hexagonal lanthana, Y<sub>La</sub>-H<sub>i</sub> complex, charge state -1, Cs symmetry / r2SCAN / mean H–O distance over 6 neighbors of the defect H atom in a 70-site cell with one k-point 2.571 Å / total spin magnetic moment 0 μ_B